Calculated properties

At the HSE level, the (11-20) surface of CdZn3S4 in R3m (7.7 Å film) shows an ionization potential (IP) of 6.78 eV.

According to SCAN, an As atom occupying a Se lattice site (As(Se)) (3-fold site) in BiSb5Se2Te7 in P3m1 (substitution level 1/6) (remark: doubtful: it includes the strain energy of another functional's geometry) has a substitutional energy of 0.89 eV.

According to r2SCAN+D3(BJ), a neutral Zn-on-Mo antisite (Zn(Mo)) in Mo2Zn9Al3 in P-3m1 (vs. pure elements, 42 atoms/cell) (remark: doubtful: it includes the strain energy of another functional's geometry) has a formation enthalpy of 2.39 eV.

According to r2SCAN+D3(BJ), TiPt3S3TeSe4 in Cm has an average distance between Se and its 3 nearest neighbours of 2.563 Å and an average distance between Te and its 3 nearest neighbours of 2.628 Å.

According to GGA-PBEsol, the (010) surface of MgIrP in P21/c (10.3 Å film) has a surface energy γ of 1.54 J/m².

According to PET-OMAD-S (machine-learned potential), a Pb atom occupying a Sn lattice site (Pb(Sn)) (site 1 of 2) in InSn3Te4 in P4/mmm (substitution level 1/12) has a substitutional energy of -0.11 eV.

According to r2SCAN+D3(BJ)-ATM, a Si atom occupying a N lattice site (Si(N)) (site 8 of 8) in YScN2 in R3m (substitution level 1/24) has a net μ_spin per cell of 1 μ_B and a maximum spin magnetic moment on a single atom of 0.263 μ_B.

According to GGA-PBEsol, Fe3In4 in C2/m has a magnetic moment per atom of 0.91 μB/atom.